DFT results

MACE-MPA-0 (machine-learned potential) gives tetragonal NiCu₃Zr₁₂ in No. 139 a bulk modulus of 102 GPa. MACE-MPA-0 (machine-learned potential) gives orthorhombic HgFe₅ in No. 65 a bulk modulus of 161 GPa. MACE-MPA-0 (machine-learned potential) gives tetragonal NiMnP in No. 129 a bulk modulus of 134 GPa. DFT-r2SCAN predicts that PdSiSe in Pca21 (on the lattice of PdSiS) has a bulk modulus of 175 GPa. DFT-PBEsol predicts that trigonal Zn₂Cd₄S₃Te₃ in No. 156 has a bulk modulus of 53 GPa. r2SCAN+rVV10 gives 1T-VSeS a bulk modulus of 46 GPa. PET-MAD-S 1.6 (machine-learned potential) predicts that hexagonal ordered Sr₀.₅Ca₀.₅Pt₃In₂ in No. 191 has a bulk modulus of 114 GPa. DFT-r2SCAN gives rhombohedral ScKSSe in No. 160 a bulk modulus of 49 GPa. MACE-MPA-0 (machine-learned potential) gives orthorhombic InCaBr₃ in No. 62 a bulk modulus of 9 GPa. MACE-MPA-0 (machine-learned potential) gives CeMgPO in R-3m a bulk modulus of 80 GPa. PET-OMat-S (machine-learned potential) predicts that orthorhombic SnPb₂SeTe₂ in No. 71 has a bulk modulus of 42 GPa. DFT-r2SCAN predicts that CsHg2GaTe4 in I222 (on the lattice of CsHg2InTe4) has a bulk modulus of 9 GPa. MACE-MPA-0 (machine-learned potential) predicts that Ta3NbW2Ru2 in Pmm2 has a bulk modulus of 282 GPa. DFT-PBEsol predicts that orthorhombic FeSbP in No. 31 (using the RuSbP cell parameters) has a bulk modulus of 84 GPa. GAM gives Y4NO3 in Pm-3m a bulk modulus of 135 GPa. PET-OMat-S (machine-learned potential) gives tetragonal Bi₂UY in No. 123 a bulk modulus of 55 GPa.